DFT results

Crystal, Symmetry, Method, Surface energy γ [J m-2]
Na4GaAl2Si3O12Cl(1 1 -1) surface, Cc, r2SCAN, 1.20